First-principles data

RPBE + transition-state theory with r2SCAN vibrations run on cobalt disilicide in Fm-3m, No. 225, stoichiometric crystal (remark: the same calculation in r2SCAN missed its lab check on diffusion in compounds; the vibrations may not be converged with the k-points; a lower path may exist) finished: log10 of the net-transport (not tracer) diffusivity of Co in cm²/s at 100 °C = -42.2, log10 of the net-transport (not tracer) diffusivity of Co in cm²/s at 300 °C = -28.5, log10 of the net-transport (not tracer) diffusivity of Co in cm²/s at 400 °C = -24.6